{"compound": "PtRuF6", "space_group": "No. 149", "system": "same cell size and shape as NiRuF6", "method": "r2SCAN meta-GGA", "mean distance to the nearest neighbour [Å]": 1.973, "mean distance from the Pt site to its 6 nearest neighbours [Å]": 2.064}
{"compound": "CsZn4Bi2As", "space_group": "No. 123", "method": "PET-OMat-S (machine-learned potential)", "lowest optical phonon at the zone centre (negative if imaginary) [cm⁻¹]": 31.32}